Computed values

## thermal ALD of TiAl on Al-terminated γ-TiAl(110) from Ti(CH3)Cl3, then AlI3, then H2, doses: 10 Pa for 2 s then 100 Pa for 10 s then 100 Pa for 10 s, with 5 s purges
a mean-field microkinetic model on rev-vdW-DF2 (worse than guessing on published processes) results
remark: this model missed its lab check; growth from the precursor alone may be false; the model has no sink for the precursor's carbon, so any that stays limits growth; saturation is unsure, as dense layers rebuild the surface; no growth of TiAl, with solid TiC favoured; that may be false, as this functional puts deposition too far uphill
net Ti loading per cycle at T = 100 °C: -0.0053 atoms/nm²